Calculations on tetragonal Ti2K2F4BrCl3 (I4mm, no. 107) with DFT (r2SCAN) yield a spin polarization around the Fermi energy of 99.56 %, a largest local spin magnetic moment μ_spin of 0.791 μ_B and a formation energy referenced to the P4/mmm phases of KTiF2Cl2 and KTiF2Br2 of 1.927 meV per atom.
Calculations on cubic TaNiF6 (Fm-3m, no. 225) with DFT-PBEsol yield a spin polarization around the Fermi energy of -73.05 % and a largest local spin magnetic moment μ_spin of 1.034 μ_B.